Mg₃Ir₂CuIn₃ (P6̄2m), (101̄0) facet, slab thickness = 6.6 Å by vdW-DF-cx → work function 3.81 eV
Np (Pnma), (001) surface, 5.9 Å film by hybrid DFT (HSE06) → work function 2.90 eV
TaW₂B₄ (Immm), (100) facet, slab thickness = 7.7 Å by DFT (r2SCAN) → work function 4.49 eV
RhNiCu₄ (P4/mmm), (110) facet, slab thickness = 5.4 Å by DFT (r2SCAN) (remark: doubtful) → work function 4.80 eV
Co2NiAg (P4mm), (110) surface, 3.7 Å film by DFT (PBEsol) → work function 4.78 eV
Co₃Si (Pmmn), (100) facet, slab thickness = 5.9 Å by HSEsol → work function 4.73 eV
ZrIrSi, (100) surface slab, ca. 13 Å thick, outermost silicon exchanged for tin by optB88-vdW → work function 4.29 eV
C14 Laves phase GdOs₂, (101̄0) facet, slab thickness = 9.1 Å by DFT (PBEsol) → work function 3.11 eV
NbMnIrAl (F-43m), (110) surface, 10.7 Å film by DFT (PBEsol) → work function 4.71 eV
SrYZn₂Ga₂ (P3̄m1), (112̄0) facet, slab thickness = 6.7 Å by DFT (PBEsol) → work function 3.87 eV
Ti2Pd2Sn (R-3m), (10-11) surface, 11.1 Å film by MS0 → work function 3.91 eV
Ag₃Te (P6₃/mmc), (0001) facet, slab thickness = 9.5 Å by DFT-LDA → work function 4.66 eV
Sc2RuSn (P4/mmm), (110) surface, 9.1 Å film by DFT (PBEsol) → work function 4.00 eV
Hf₂Se₃ (C2/c), (010) facet, slab thickness = 5.6 Å by DFT (PBEsol) → work function 3.97 eV
Ba₆Mg₂In (Fmmm), (010) facet, slab thickness = 14.9 Å by hybrid DFT (HSE06) → work function 2.42 eV
ScZr₈, (001) surface slab, ca. 9 Å thick, outermost scandium exchanged for yttrium by hybrid DFT (HSE06) → work function 3.76 eV
SrCu₃Ge₂ (C2/m), (110) facet, slab thickness = 11.6 Å by DFT (r2SCAN) → work function 3.40 eV
Ca₂AlSi (Amm2), (010) facet, slab thickness = 11.1 Å by HISS (remark: doubtful: the smearing may have much effect on the result) → work function 3.39 eV
SrZrPt₂ (P4/mmm), (110) facet, slab thickness = 9.6 Å by hybrid DFT (HSE06) → work function 2.98 eV
YNi4Sb2 (P42/mnm), (100) surface, 3.7 Å film by hybrid DFT (HSE06) → work function 4.57 eV
LaIr2PdAl4 (R-3m), (10-10) surface, 4.9 Å film by hybrid DFT (HSE06) → work function 3.76 eV
Y₂N (R3̄m), (112̄0) facet, slab thickness = 8.7 Å by DFT (PBEsol) → work function 3.06 eV
HfZrBi (I4mm), (100) facet, slab thickness = 11.2 Å by optB86b-vdW → work function 3.85 eV
Sr6N2OF3 (C2/m), (010) surface, 11.1 Å film by hybrid DFT (HSE06) → work function 2.77 eV
MnRuCoGa (F4̄3m), (110) facet, slab thickness = 8.2 Å by hybrid DFT (HSE06) → work function 4.31 eV
NpAs2 (P4/nmm), (100) surface, 9.8 Å film by DFT-LDA → work function 4.11 eV
AgAl₃ (P4/nmm), (110) facet, slab thickness = 8.1 Å by optB86b-vdW → work function 4.59 eV
YGa₃ (Pm3̄m), (111) facet, slab thickness = 9.7 Å by DFT (PBEsol) → work function 3.96 eV
CaYIr (F4̄3m), (110) facet, slab thickness = 11.9 Å by vdW-DF-cx → work function 2.38 eV
Au₄Ag₃ (Immm), (010) facet, slab thickness = 10.2 Å by DFT (r2SCAN) → work function 4.61 eV
TaSnPtS₆ (Cm), 2D form, 2-layer stack by HSEsol (remark: doubtful) → work function 5.36 eV
AlB2-type titanium diboride (P6/mmm), (101̄1) facet, slab thickness = 8.1 Å by HSE12s → work function 4.60 eV; vs observed: TiB2 (P6/mmm): work function = 3.95 eV (probably effective work function, thermionic emission)